DFT results

## half-Heusler HfCoBi in F-43m
r2SCAN+rVV10 results
K0: 141 GPa